Relaxed structures from a DFT study of interstitial H near the interface of amorphous SiO2 on β-Ga2O3(010)

They can include metastable forms and reference structures, such as a clean host or a free molecule. Learned potentials proposed many of the starting structures, and made any amorphous part.

A periodic cell (Ga64HO176Si40, charge -1), relaxed in r2SCAN:
281
Lattice="12.2476 0 0 -2.7362 11.2917 0 0 0 24.9266" pbc="T T T"
O 1.148 3.141 0.207
O 8.695 5.139 0.321
Ga 2.838 5.649 0.36
O 9.927 2.743 0.461
Ga 6.707 5.288 0.54
Ga 9.791 6.709 0.457
O 7.791 10.55 0.58
Ga 4.115 0.918 0.701
Ga 0.085 4.55 0.68
O 6.121 1.311 0.839
O 4.757 7.156 0.845
O 8.426 8.081 0.77
O 3.957 9.698 0.781
O 5.475 4.083 0.857
O 0.379 8.873 0.942
O 2.201 0.686 1.04
Ga 5.583 10.349 1.007
Ga -2.202 11.261 1.033
O 0.973 6.025 1.142
O -1.564 6.794 2.055
Ga 0.463 7.507 2.118
Ga 2.912 9.524 2.216
O -2.232 9.821 2.22
Ga 4.47 3.872 2.29
O -0.802 4.061 2.273
O 6.978 5.973 2.337
O 0.008 1.226 2.362
Ga 7.076 1.528 2.419
O 3.799 2.139 2.393
O 7.838 3.206 2.427
Ga 9.713 3.339 2.441
O 3.15 5.106 2.402
Ga 5.646 7.258 2.414
O 6.369 8.989 2.397
O 1.782 10.947 2.356
O 8.383 0.215 2.515
Ga 1.906 1.804 2.49
Ga 8.299 9.065 2.493
O 2.308 7.84 2.591
Ga 7.256 4.619 3.728
Ga 2.847 6.432 3.673
Ga 9.884 6.549 3.703
Ga -1.07 9.905 3.708
Ga 11.24 0.876 3.824
Ga 0.241 4.273 3.777
O 9.232 4.796 3.811
O -0.035 8.414 3.782
O 3.997 9.644 3.845
O 2.284 0.383 3.916
Ga 4.31 0.63 3.892
O 9.983 2.202 3.897
O 1.558 2.978 3.933
O 5.464 3.985 3.889
O 4.711 6.905 3.938
O 8.616 7.881 3.882
Ga 5.81 10.226 3.937
O 7.848 10.428 3.922
O 6.117 1.288 3.961
O 0.964 5.933 4.037
H 2.414 4.439 5.191
O -0.719 3.985 5.336
O -1.45 6.671 5.315
Ga 0.39 7.29 5.327
Ga 3 9.318 5.339
O -2.037 9.696 5.319
O -0.043 1.068 5.391
Ga 1.786 1.64 5.38
O 3.797 1.916 5.418
O 7.747 3.157 5.423
Ga 9.696 3.41 5.385
Ga 4.574 3.6 5.423
O 7.021 5.687 5.375
Ga 5.776 7.03 5.43
O 2.407 7.542 5.446
O 6.356 8.809 5.406
Ga 8.37 9.08 5.391
O 1.739 10.664 5.409
O 8.373 0.043 5.484
Ga 7.159 1.406 5.461
O 3.204 4.935 5.452
Ga 0.287 4.185 6.847
Ga 9.788 6.464 6.834
O 2.302 0.315 6.921
Ga 4.28 0.543 6.927
Ga 11.194 0.819 6.897
O 6.089 1.148 6.948
O 9.959 2.155 6.861
O 1.562 2.856 6.851
Ga 7.249 4.467 6.879
O 9.233 4.689 6.87
O 0.922 5.924 6.938
O 8.591 7.853 6.852
O 0.137 8.416 6.906
O 3.963 9.508 6.923
Ga -1.038 9.818 6.856
Ga 5.815 10.075 6.917
O 7.848 10.356 6.919
O 5.41 3.875 7.02
Ga 2.896 6.29 6.972
O 4.771 6.774 6.955
Ga 1.796 1.645 8.317
O -0.009 0.958 8.417
O 7.738 3.041 8.381
Ga 9.732 3.282 8.355
O -0.684 3.897 8.361
O 7.103 5.64 8.416
O -1.487 6.587 8.407
Ga 0.349 7.196 8.438
O 2.342 7.558 8.448
O 6.328 8.765 8.415
Ga 8.348 9.031 8.351
O -2.044 9.589 8.396
O 5.577 11.286 8.435
Ga 7.055 1.325 8.498
O 3.765 1.944 8.499
O 3.151 5.055 8.462
Ga 5.816 6.954 8.497
Ga 2.954 9.318 8.455
O 1.716 10.679 8.506
Ga 4.43 3.737 8.628
O 1.46 2.73 9.84
O 9.324 4.523 9.791
O 8.529 7.76 9.778
O 10.074 2.043 9.87
Ga 0.291 4.135 9.873
Ga 7.358 4.322 9.903
Ga 9.724 6.346 9.91
Ga 5.795 10.087 9.868
O 7.821 10.309 9.899
O 2.269 0.148 9.993
Ga 4.205 0.629 10.003
Ga 11.265 0.703 9.964
O 6.022 1.154 10.028
O 0.891 5.857 9.955
Ga 2.887 6.26 9.971
O 4.78 6.856 9.997
O -0.064 8.18 10.04
O 3.939 9.571 9.985
Ga -1.076 9.664 9.955
O 5.508 4.077 10.106
Ga 1.77 1.591 11.289
O 7.851 3.072 11.277
Ga 9.726 3.161 11.328
O 2.384 7.515 11.342
Ga 8.126 8.725 11.307
O 3.612 1.82 11.438
O 3.471 5.038 11.353
Ga 5.3 5.726 11.372
O 7.232 5.691 11.413
O 9.914 9.541 11.409
O 8.17 0.09 11.5
O -0.638 3.77 11.455
O 6.293 9.108 11.517
O 0.058 0.786 11.622
Ga 6.991 1.517 11.574
Ga 3.066 9.17 11.584
O 9.858 6.131 11.723
Ga 0.587 7.112 11.659
O 1.611 10.35 11.805
Ga 3.464 3.477 12.175
Si 8.415 6.218 12.496
Si -2.248 10.728 12.512
O 1.658 3.117 12.571
Si 5.559 10.138 12.586
O -0.037 8.459 12.738
Si 0.312 4.088 12.8
O 0.606 5.639 12.792
O 8.139 7.753 12.847
O 9.821 2.278 12.92
O -0.703 11.033 12.887
O 5.911 1.512 13.002
O 4.144 9.54 12.992
Si 0.551 9.913 12.991
O 5.067 6.273 13.121
O 4.62 3.749 13.71
O 9.045 10.405 13.73
O 8.493 5.282 13.807
O 6.441 10.609 13.831
O -0.373 3.43 14.103
Si 5.737 2.526 14.195
Si 10.533 2.535 14.326
Si 4.548 5.388 14.322
O 1.081 9.971 14.52
O 7.094 3.245 14.593
Si 7.79 10.848 14.675
O 3.007 5.513 14.834
O 10.799 1.099 15.047
Si 8.294 4.238 15.016
O 9.607 3.386 15.334
O 5.054 1.815 15.447
O 5.55 5.448 15.558
O 1.302 7.487 15.625
Si 1.267 9.11 15.877
O 7.692 9.916 15.971
Si 2.332 6.309 16.099
O 7.933 4.963 16.405
O 7.084 7.402 16.428
O 2.68 9.538 16.527
O 5.187 9.206 16.607
Si 6.64 5.885 16.668
O 3.6 7.076 16.773
Si 6.755 8.92 16.827
Si 4.615 2.027 16.974
O 0.154 9.506 16.983
O 3.093 1.507 17.068
O 1.624 5.254 17.133
Si 3.818 8.629 17.212
O 4.695 3.592 17.397
O 5.566 1.2 17.985
O 6.094 5.623 18.17
O 0.806 1.899 18.32
O 10.522 2.168 18.388
O 6.988 9.092 18.396
Si 2.328 1.416 18.49
O 7.964 2.031 18.526
O 8.772 10.995 18.465
Si -0.012 9.695 18.589
Si 5.25 4.363 18.732
Si 1.076 5.474 18.675
O -0.536 5.383 18.764
O 3.7 8.615 18.83
Si 11.725 1.244 18.928
O 1.576 6.974 18.962
O -1.185 8.68 19.003
O -0.452 11.188 18.982
Si 6.505 1.767 19.184
Si 9.253 2.691 19.239
O 9.374 4.293 19.358
Si 7.845 10.008 19.38
O 3.103 2.364 19.532
O 1.327 9.447 19.462
O 6.057 3.272 19.614
O 4.066 4.847 19.705
Si 2.35 8.205 19.651
O 1.587 4.455 19.835
Si 10.534 5.294 19.881
O 9.785 6.699 20.057
Si 10.125 8.252 20.231
Si 2.985 3.784 20.323
O 8.74 9.041 20.277
O 6.435 0.752 20.418
O 6.906 10.867 20.369
O 11.662 1.199 20.562
O 9.26 2.134 20.758
Si 10.174 0.876 21.215
O 2.645 7.78 21.162
O -1.044 4.928 21.324
O -1.398 8.595 21.622
Si 5.717 0.389 21.837
O 4.227 1 21.839
O 3.243 3.458 21.878
O 3.135 10.101 22.062
Si 2.865 8.586 22.556
O 10.092 0.627 22.755
Si 3.444 2.073 22.802
O -0.224 2.963 22.847
Si 11.074 4.266 22.784
O 9.508 3.833 22.948
O 6.551 1.125 22.994
O 1.916 1.534 22.998
O 4.171 7.896 23.238
Si -1.86 8.757 23.153
O 8.838 9.33 23.331
O 1.524 8.458 23.45
O 10.372 7.321 23.83
O -0.845 9.794 23.847
Si 0.76 2.183 23.879
O 6.424 6.391 24.009
O 4.084 2.256 24.241
O -0.939 5.041 24.189
O 7.513 3.067 24.349
Si 5.325 7.542 24.297
Si 7.039 1.515 24.437
O 6.267 8.954 24.357
Si 0.689 9.491 24.435
O 1.54 10.826 24.442
O -0.14 0.941 24.506
Ga 10.216 0.978 24.501
Si 8.97 3.723 24.45
Si 7.868 9.16 24.589
O 8.376 0.61 24.799

A periodic cell (Ga64HO176Si40, charge +1), relaxed in HSE06:
281
Lattice="12.2476 0 0 -2.7362 11.2917 0 0 0 24.9266" pbc="T T T"
O 1.219 3.127 0.115
O 8.754 5.157 0.344
O 9.938 2.753 0.448
Ga 6.722 5.097 0.494
Ga 9.776 6.753 0.458
O 7.608 10.517 0.527
Ga 0.207 4.549 0.565
Ga 4.105 0.942 0.664
O 6.105 1.384 0.839
O 5.221 4.221 0.76
O 4.596 7.05 0.772
O 8.408 8.091 0.772
O 4.007 9.627 0.803
O 1.115 6.109 0.893
O 2.229 0.694 1.048
O 0.514 8.822 0.964
Ga 5.585 10.408 0.977
Ga -2.146 11.259 1.022
Ga 2.884 6.41 1.17
O -1.502 6.822 2.04
O -0.717 4.137 2.174
Ga 0.386 7.478 2.161
Ga 2.917 9.565 2.215
O -2.234 9.819 2.192
O 0.034 1.212 2.35
Ga 4.451 3.848 2.286
O 6.925 5.899 2.257
Ga 7.085 1.544 2.421
O 3.788 2.146 2.393
O 7.841 3.225 2.386
Ga 9.752 3.4 2.382
Ga 5.664 7.213 2.38
O 6.338 8.934 2.372
O 1.795 10.961 2.372
O 8.343 0.194 2.517
Ga 1.91 1.783 2.514
O 3.163 5.165 2.496
O 2.427 7.727 2.473
Ga 8.272 9.087 2.479
Ga 0.249 4.291 3.74
Ga 7.27 4.597 3.724
O 9.253 4.829 3.72
Ga 9.885 6.573 3.69
Ga -1.075 9.926 3.701
Ga 11.235 0.888 3.794
O 10.029 2.264 3.828
O 8.62 7.895 3.846
O 0.041 8.479 3.772
O 3.957 9.615 3.84
O 2.289 0.394 3.912
Ga 4.32 0.649 3.909
O 1.559 3.003 3.91
O 5.449 4.002 3.855
O 0.912 6.02 3.893
Ga 2.867 6.426 3.92
O 4.733 6.904 3.922
Ga 5.782 10.198 3.932
O 7.829 10.438 3.867
O 6.121 1.316 3.955
O -0.709 4.038 5.292
H 2.413 4.389 5.325
O 7.024 5.689 5.332
O -1.456 6.711 5.288
Ga 0.363 7.318 5.342
O -2.034 9.705 5.294
O -0.051 1.081 5.357
Ga 1.779 1.652 5.379
O 3.788 1.95 5.392
O 7.762 3.179 5.358
Ga 9.715 3.424 5.359
Ga 4.589 3.612 5.405
O 3.183 4.968 5.409
Ga 5.802 7.045 5.426
O 2.4 7.576 5.423
O 6.355 8.824 5.369
Ga 8.368 9.101 5.379
Ga 2.994 9.375 5.372
O 1.744 10.71 5.423
O 8.343 0.035 5.458
Ga 7.164 1.426 5.459
O 9.976 2.186 6.82
O 1.558 2.89 6.817
Ga 0.277 4.213 6.828
O 9.237 4.716 6.808
Ga 9.782 6.491 6.821
O 8.591 7.883 6.826
O 2.297 0.344 6.895
Ga 11.197 0.836 6.875
O 6.092 1.187 6.937
Ga 7.261 4.486 6.867
O 0.936 5.952 6.866
O 4.772 6.796 6.93
O 0.129 8.441 6.891
O 3.961 9.519 6.929
Ga -1.046 9.847 6.85
Ga 5.814 10.098 6.923
O 7.841 10.378 6.875
Ga 4.279 0.585 6.956
O 5.41 3.909 6.987
Ga 2.904 6.328 7.037
Ga 1.795 1.673 8.307
O 7.748 3.064 8.327
Ga 9.738 3.296 8.339
O -0.685 3.93 8.332
Ga 8.341 9.06 8.344
O 8.294 0.015 8.42
O -0.006 0.981 8.381
O 7.107 5.67 8.375
O -1.487 6.609 8.379
Ga 0.344 7.223 8.445
O 2.333 7.589 8.429
O 6.323 8.786 8.385
O -2.046 9.612 8.378
Ga 7.048 1.356 8.499
O 3.762 1.968 8.468
O 3.159 5.072 8.453
Ga 5.817 6.976 8.494
Ga 2.957 9.348 8.474
O 1.726 10.711 8.504
Ga 4.441 3.755 8.615
O 9.322 4.548 9.746
O 10.096 2.071 9.836
O 1.44 2.749 9.814
O 8.528 7.786 9.757
O 7.815 10.342 9.838
Ga 11.275 0.72 9.936
Ga 0.28 4.158 9.86
Ga 7.375 4.348 9.882
O 0.899 5.875 9.904
Ga 9.715 6.367 9.885
Ga 5.801 10.125 9.868
O 2.267 0.172 9.968
Ga 4.2 0.642 10.027
O 6.015 1.18 10.019
Ga 2.886 6.255 9.999
O 4.779 6.853 9.984
O -0.081 8.201 10.025
O 3.949 9.58 9.987
Ga -1.088 9.69 9.95
O 5.533 4.103 10.058
O 7.869 3.069 11.219
Ga 1.758 1.621 11.274
Ga 9.733 3.157 11.316
O 3.496 5.02 11.33
O 2.371 7.54 11.32
Ga 8.134 8.72 11.308
O 3.593 1.858 11.416
O -0.65 3.8 11.432
Ga 5.314 5.725 11.363
O 7.245 5.695 11.386
O 9.892 9.576 11.386
O 8.155 0.108 11.486
O 6.324 9.158 11.502
O 0.054 0.805 11.588
Ga 6.985 1.541 11.573
Ga 3.071 9.186 11.591
O 9.86 6.155 11.687
Ga 0.577 7.154 11.661
O 1.613 10.373 11.79
Ga 3.444 3.491 12.218
O 1.633 3.142 12.549
Si 8.428 6.218 12.476
Si -2.259 10.757 12.496
Si 5.571 10.165 12.579
O 0.596 5.662 12.747
O -0.058 8.507 12.704
Si 0.292 4.115 12.785
O 8.137 7.744 12.832
O -0.712 11.069 12.849
O 9.828 2.295 12.909
O 5.901 1.554 12.988
O 4.166 9.543 12.977
Si 0.539 9.952 12.974
O 5.085 6.247 13.112
O 4.596 3.749 13.734
O 9.041 10.429 13.709
O 8.523 5.269 13.768
O 6.447 10.649 13.815
O -0.39 3.469 14.086
Si 5.738 2.542 14.205
Si 10.53 2.554 14.319
Si 4.548 5.396 14.328
O 1.056 9.998 14.499
O 7.088 3.282 14.571
Si 7.794 10.872 14.667
O 3.002 5.544 14.8
O 10.815 1.12 15.03
Si 8.297 4.258 14.999
O 9.595 3.389 15.325
O 5.091 1.81 15.458
O 5.532 5.453 15.572
O 1.29 7.508 15.58
Si 1.241 9.123 15.849
O 7.686 9.928 15.949
Si 2.323 6.34 16.061
O 7.94 5.005 16.372
O 7.048 7.42 16.426
O 2.649 9.565 16.495
O 5.17 9.245 16.552
Si 6.635 5.897 16.666
O 3.584 7.116 16.728
Si 6.73 8.944 16.798
Si 4.643 2.008 16.983
O 0.118 9.487 16.953
O 3.123 1.486 17.061
O 1.626 5.283 17.097
Si 3.805 8.667 17.158
O 4.72 3.567 17.415
O 5.593 1.18 17.994
O 6.114 5.603 18.171
O 0.816 1.878 18.299
O 10.543 2.138 18.383
O 6.943 9.12 18.368
Si 2.335 1.394 18.466
O 7.994 2.005 18.532
O 8.785 10.963 18.463
Si 1.097 5.477 18.641
Si -0.036 9.681 18.556
Si 5.284 4.339 18.739
O -0.512 5.394 18.746
O 3.699 8.648 18.776
Si 11.744 1.211 18.912
O 1.608 6.963 18.964
O -1.189 8.662 19.008
O -0.471 11.169 18.959
Si 6.536 1.749 19.182
Si 9.283 2.674 19.228
O 9.408 4.277 19.337
O 1.315 9.448 19.409
Si 7.837 9.984 19.357
O 3.108 2.329 19.523
O 6.097 3.252 19.618
Si 2.357 8.232 19.59
O 4.104 4.806 19.727
O 1.615 4.442 19.784
Si 10.566 5.275 19.857
O 9.832 6.671 20.113
Si 10.117 8.238 20.228
O 8.706 8.976 20.238
Si 2.992 3.755 20.29
O 6.465 0.737 20.427
O 6.919 10.846 20.363
O 11.684 1.164 20.549
O 9.298 2.127 20.754
O 2.663 7.874 21.118
Si 10.195 0.853 21.189
O -1 4.859 21.287
O -1.431 8.64 21.627
Si 5.76 0.411 21.848
O 4.244 0.95 21.839
O 3.205 3.415 21.859
O 3.244 10.141 22.186
Si 2.874 8.612 22.527
O 10.095 0.59 22.733
Si 11.098 4.221 22.74
Si 3.429 2.029 22.758
O -0.258 2.881 22.842
O 9.518 3.835 22.942
O 6.543 1.259 22.979
O 1.912 1.457 22.973
O 4.091 7.755 23.226
Si -1.865 8.754 23.158
O 1.545 8.461 23.439
O 8.839 9.332 23.367
Si 0.764 2.127 23.843
O 10.368 7.31 23.827
O -0.84 9.745 23.917
O 6.378 6.273 24.033
O -0.87 5.02 24.124
O 4.064 2.236 24.2
Si 5.305 7.439 24.206
O 6.238 8.812 24.284
Si 7.012 1.612 24.433
O 7.494 3.193 24.42
Si 9.018 3.76 24.447
Si 0.715 9.47 24.444
O -0.149 0.909 24.53
Ga 10.202 0.977 24.454
O 1.556 10.804 24.476
Si 7.811 9.123 24.562
O 8.338 0.699 24.79

A periodic cell (Ga64HO176Si40, charge -1), relaxed in HSE06:
281
Lattice="12.2476 0 0 -2.7362 11.2917 0 0 0 24.9266" pbc="T T T"
O 1.131 3.158 0.179
O 8.696 5.156 0.318
Ga 2.834 5.643 0.326
O 9.921 2.765 0.454
Ga 6.691 5.278 0.53
Ga 9.752 6.744 0.481
O 7.715 10.561 0.571
Ga 4.12 0.907 0.706
Ga 0.07 4.565 0.66
O 6.124 1.328 0.842
O 4.792 7.157 0.82
O 8.41 8.115 0.781
O 4.006 9.705 0.805
O 5.459 4.085 0.872
O 0.326 8.868 0.903
Ga 5.615 10.39 1.013
Ga 0.549 0.008 1.066
O 2.21 0.71 1.058
O 0.959 6.026 1.155
O -1.586 6.805 2.062
Ga 0.457 7.529 2.095
Ga 2.94 9.545 2.221
O -2.248 9.851 2.228
Ga 4.464 3.883 2.309
O -0.8 4.074 2.268
O 6.969 5.976 2.326
O 0.026 1.245 2.391
Ga 7.078 1.546 2.42
O 3.808 2.144 2.42
O 7.845 3.219 2.435
Ga 9.715 3.363 2.449
O 3.149 5.115 2.415
Ga 5.652 7.274 2.398
O 6.373 9.002 2.414
O 1.796 10.956 2.356
O 8.381 0.234 2.529
Ga 1.928 1.805 2.525
Ga 8.291 9.083 2.507
O 2.297 7.87 2.577
Ga 2.842 6.461 3.65
Ga 7.253 4.637 3.724
Ga 9.882 6.564 3.712
Ga -1.079 9.911 3.718
Ga 11.241 0.893 3.837
Ga 0.247 4.286 3.77
O 9.228 4.814 3.814
O -0.047 8.417 3.77
O 2.291 0.384 3.928
Ga 4.322 0.642 3.892
O 9.995 2.225 3.898
O 1.559 2.987 3.946
O 5.466 3.991 3.899
O 4.711 6.927 3.922
O 8.624 7.903 3.889
O 3.999 9.655 3.856
Ga 5.809 10.239 3.945
O 7.847 10.447 3.931
O 6.126 1.301 3.963
O 0.979 5.937 4.053
H 2.422 4.479 5.173
O -0.714 4.004 5.331
O -1.448 6.683 5.316
Ga 0.392 7.301 5.322
Ga 3.003 9.33 5.349
O -2.036 9.709 5.327
O -0.039 1.075 5.399
Ga 1.789 1.651 5.389
O 3.797 1.926 5.425
O 7.756 3.165 5.431
Ga 9.701 3.426 5.388
Ga 4.571 3.612 5.431
O 7.009 5.697 5.369
Ga 5.766 7.042 5.421
O 2.405 7.559 5.441
O 6.357 8.818 5.412
Ga 8.368 9.094 5.401
O 1.751 10.681 5.406
O 8.364 0.048 5.492
Ga 7.162 1.419 5.465
O 3.213 4.944 5.473
Ga 0.287 4.201 6.844
Ga 9.796 6.48 6.838
O 2.307 0.325 6.928
Ga 4.285 0.553 6.919
Ga 11.197 0.828 6.901
O 6.091 1.165 6.949
O 9.976 2.174 6.862
O 1.55 2.862 6.854
Ga 7.253 4.481 6.872
O 9.235 4.708 6.866
O 0.926 5.936 6.942
O 8.604 7.873 6.857
O 0.129 8.422 6.903
O 3.959 9.518 6.932
Ga -1.04 9.829 6.865
Ga 5.812 10.081 6.923
O 7.846 10.368 6.923
O 5.416 3.884 7.02
Ga 2.896 6.307 6.973
O 4.772 6.791 6.95
Ga 1.79 1.661 8.314
O -0.006 0.96 8.418
O 7.749 3.047 8.377
Ga 9.739 3.294 8.355
O -0.678 3.914 8.36
O 7.1 5.648 8.409
O -1.487 6.598 8.411
Ga 0.352 7.205 8.439
O 2.341 7.573 8.448
O 6.327 8.772 8.417
Ga 8.35 9.047 8.356
O -2.038 9.601 8.406
O 5.563 11.287 8.441
Ga 7.056 1.337 8.498
O 3.757 1.971 8.5
O 3.161 5.076 8.461
Ga 5.815 6.962 8.494
Ga 2.953 9.333 8.467
O 1.73 10.707 8.502
Ga 4.437 3.761 8.624
O 1.447 2.728 9.843
O 9.326 4.53 9.787
O 8.531 7.772 9.777
O 10.095 2.057 9.868
Ga 0.291 4.143 9.877
Ga 7.366 4.326 9.893
Ga 9.717 6.353 9.905
Ga 5.791 10.09 9.87
O 7.82 10.32 9.889
O 2.281 0.151 10.003
Ga 4.199 0.678 9.973
Ga 11.271 0.705 9.964
O 6.021 1.171 10.025
O 0.897 5.862 9.954
Ga 2.891 6.264 9.975
O 4.785 6.852 9.995
O -0.059 8.188 10.038
O 3.934 9.572 9.998
Ga -1.071 9.67 9.966
O 5.52 4.088 10.093
Ga 1.771 1.593 11.288
O 7.86 3.07 11.259
Ga 9.73 3.163 11.325
O 3.484 5.023 11.342
O 2.388 7.515 11.343
Ga 8.129 8.725 11.308
O 3.608 1.835 11.437
Ga 5.304 5.717 11.364
O 7.236 5.689 11.406
O 9.905 9.553 11.411
O 8.153 0.096 11.501
O -0.638 3.782 11.457
O 6.308 9.134 11.517
O 0.065 0.785 11.621
Ga 6.986 1.528 11.574
Ga 3.066 9.169 11.603
O 9.852 6.139 11.713
Ga 0.594 7.115 11.66
O 1.613 10.326 11.854
Ga 3.453 3.481 12.198
Si 8.414 6.217 12.487
Si -2.251 10.732 12.519
O 1.65 3.117 12.574
Si 5.561 10.15 12.585
O -0.06 8.447 12.733
Si 0.308 4.091 12.802
O 0.609 5.637 12.786
O 8.134 7.747 12.84
O 9.824 2.303 12.925
O -0.709 11.023 12.895
O 5.921 1.54 13.007
O 4.163 9.529 12.995
Si 0.534 9.893 13.007
O 5.072 6.249 13.117
O 4.612 3.746 13.731
O 9.038 10.419 13.735
O 8.495 5.275 13.791
O 6.441 10.636 13.822
O -0.374 3.442 14.108
Si 5.739 2.534 14.211
Si 10.531 2.552 14.331
Si 4.552 5.388 14.328
O 1.033 9.943 14.541
O 7.086 3.264 14.617
Si 7.782 10.866 14.675
O 3.011 5.518 14.827
O 10.796 1.114 15.046
Si 8.294 4.255 15.015
O 9.603 3.4 15.336
O 5.065 1.805 15.455
O 5.546 5.463 15.566
O 1.282 7.46 15.627
Si 1.228 9.077 15.887
O 7.661 9.933 15.967
Si 2.328 6.298 16.093
O 7.942 5.005 16.39
O 7.061 7.425 16.451
O 2.635 9.525 16.531
O 5.146 9.212 16.569
Si 6.638 5.9 16.671
O 3.583 7.078 16.766
Si 6.712 8.945 16.816
Si 4.626 2.008 16.981
O 0.111 9.449 16.991
O 3.107 1.483 17.073
O 1.638 5.231 17.123
Si 3.79 8.631 17.198
O 4.708 3.57 17.404
O 5.578 1.181 17.987
O 6.1 5.607 18.169
O 0.815 1.844 18.323
O 10.533 2.07 18.38
O 6.9 9.142 18.384
Si 2.341 1.379 18.491
O 7.983 1.965 18.531
O 8.802 10.918 18.504
Si -0.046 9.649 18.594
Si 5.273 4.339 18.731
O -0.509 5.344 18.748
Si 1.099 5.438 18.666
O 3.681 8.618 18.814
Si 11.746 1.174 18.937
O 1.603 6.928 18.972
O -1.236 8.659 19.007
O -0.442 11.153 18.98
Si 6.519 1.741 19.184
Si 9.279 2.624 19.225
O 9.414 4.224 19.31
Si 7.821 9.961 19.389
O 3.115 2.325 19.533
O 1.29 9.389 19.46
O 6.102 3.257 19.596
Si 2.347 8.182 19.644
O 4.094 4.801 19.718
O 1.613 4.414 19.816
Si 10.553 5.234 19.85
O 9.787 6.624 20.023
Si 10.075 8.182 20.215
O 8.658 8.909 20.243
Si 3.002 3.745 20.319
O 6.424 0.746 20.429
O 6.926 10.833 20.399
O 11.684 1.155 20.568
O 9.29 2.1 20.754
Si 10.199 0.847 21.224
O 2.662 7.788 21.155
O -1.035 4.87 21.294
O -1.466 8.534 21.607
Si 5.719 0.386 21.852
O 4.221 0.971 21.859
O 3.243 3.426 21.876
O 3.161 10.102 22.083
Si 2.891 8.582 22.551
O 10.11 0.609 22.762
Si 3.435 2.05 22.808
O -0.26 2.914 22.843
Si 11.07 4.237 22.764
O 9.498 3.838 22.942
O 6.542 1.148 22.998
O 1.904 1.526 23.006
Si -1.857 8.747 23.146
O 4.187 7.871 23.219
O 8.863 9.356 23.359
O 1.563 8.445 23.456
O -0.796 9.785 23.754
Si 0.746 2.176 23.88
O 10.374 7.337 23.869
O 6.426 6.358 23.986
O -0.917 5.035 24.14
O 4.074 2.237 24.245
Si 5.351 7.527 24.267
O 6.283 8.929 24.297
Si 7.031 1.545 24.438
O 7.506 3.097 24.351
Si 8.968 3.745 24.446
Si 0.698 9.479 24.409
O -0.147 0.939 24.538
Ga 10.207 1 24.495
O 1.552 10.808 24.461
Si 7.857 9.176 24.582
O 8.368 0.65 24.797
